First-principles data

CCSD(T)//PBE0-D3(BJ) gives the gas-phase reaction ZrF(OMe)3 → Zr(OMe)3 + F (remark: not checked against measurements) a bond strength as the dissociation enthalpy at T = 298 K of 642.9 kJ/mol.

ωB97M-V//PBE0-D3(BJ) gives the gas-phase reaction CF3I → CF2I + F a bond strength as the dissociation enthalpy at T = 298 K of 502.6 kJ/mol, a free energy change ΔG for the reaction at 298 K, 1 bar of 455 kJ/mol, a free energy change ΔG for the reaction at 500 K, 1 bar of 423 kJ/mol and a free energy change ΔG for the reaction at 700 K, 1 bar of 390 kJ/mol.

ωB97M-V//PBE0-D3(BJ) predicts that the gas-phase reaction SnEt2 → SnEt + Et has a bond strength as the dissociation enthalpy at T = 298 K of 211.4 kJ/mol, a free energy change ΔG for the reaction at 298 K, 1 bar of 157 kJ/mol, a free energy change ΔG for the reaction at 500 K, 1 bar of 118 kJ/mol and a free energy change ΔG for the reaction at 700 K, 1 bar of 79 kJ/mol.

ωB97M(2)//PBE0-D3(BJ) predicts that the gas-phase reaction Zn(OEt)2 → Zn(OEt) + OEt (remark: not checked against measurements) has a bond strength as the dissociation enthalpy at T = 298 K of 353.5 kJ/mol.

ωB97M(2)//PBE0-D3(BJ) predicts that the gas-phase reaction Zr(NMe2)2 → Zr(NMe2) + NMe2 (remark: not checked against measurements; a ground state's spin is unsure) has a bond strength as the dissociation enthalpy at T = 298 K of 378.4 kJ/mol.

ωB97M-V//PBE0-D3(BJ) predicts that the gas-phase reaction ZnMe(iPr) → ZnMe + iPr (remark: this method missed its lab check) has a bond strength as the dissociation enthalpy at T = 298 K of 259.9 kJ/mol, a free energy change ΔG for the reaction at 298 K, 1 bar of 210 kJ/mol, a free energy change ΔG for the reaction at 500 K, 1 bar of 175 kJ/mol and a free energy change ΔG for the reaction at 700 K, 1 bar of 140 kJ/mol.

ωB97M(2)//PBE0-D3(BJ) gives the gas-phase reaction VCl3(NMe2) → VCl3 + NMe2 (remark: not checked against measurements) a bond strength as the dissociation enthalpy at T = 298 K of 298.0 kJ/mol.

r²SCAN-D4//PBE0-D3(BJ) gives the gas-phase reaction ScCl3(NH3) → ScCl3 + NH3 (remark: not checked against measurements) a bond strength as the dissociation enthalpy at T = 298 K of 151.3 kJ/mol.

ωB97M(2)//PBE0-D3(BJ) gives the gas-phase reaction NbOF3 → NbOF2 + F (remark: not checked against measurements) a bond strength as the dissociation enthalpy at T = 298 K of 600.7 kJ/mol.

ωB97M-V//PBE0-D3(BJ) gives the gas-phase reaction CF → C + F a bond strength as the dissociation enthalpy at T = 298 K of 556.7 kJ/mol, a free energy change ΔG for the reaction at 298 K, 1 bar of 526 kJ/mol, a free energy change ΔG for the reaction at 500 K, 1 bar of 504 kJ/mol and a free energy change ΔG for the reaction at 700 K, 1 bar of 482 kJ/mol.

PBE0-D3(BJ) gives the gas-phase reaction AsEt → As + Et a bond strength as the dissociation enthalpy at T = 298 K of 222.9 kJ/mol and a reaction entropy at a temperature of 298 K and a pressure of 1 bar of 131 J/(mol K).

r²SCAN-D4//PBE0-D3(BJ) gives the gas-phase reaction ZnMe2(C2H4) → ZnMe2 + C2H4 (remark: not checked against measurements; a ligand is only loosely held) a bond strength as the dissociation enthalpy at T = 298 K of 8.8 kJ/mol.